DFT results

1. hexagonal CoRu2Ni in P-6m2, no. 187: GGA-PBE density of states within about 0.2 eV of the Fermi level 1.102 states/eV per atom, mean Fermi velocity 3.385 10⁵ m/s, spin polarisation near the Fermi level 6.71 %, largest spin moment on one atom 1.081 μB, Drude plasma energy (mean over directions) 6.102 eV, Drude plasma energy (in the basal plane) 6.840 eV